Computed values

We ran r2SCAN+SOC on Ga₂AlN₂P (100) (Imm2) (thickness t = 10.2 Å) and found that its calculated smallest direct gap is 2.198 eV.